Computed values

[PBEsol ΔSCF on r2SCAN+rVV10 geometries] SiO2(101) (α-cristobalite, single SiOH: 4.9 nm⁻²), C atom (in a molecule with no bond to the surface; bonded to 3 H and Si; one of 3 alike) of intact adsorbed trimethyl(pyrrolidino)silane, adsorption density 0.61 nm⁻² (remark: not checked against measurements): core-level C 1s binding-energy shift (relative to C bonded to 3 H and Si in gaseous SiMe3(NC4H8)) = -0.05 eV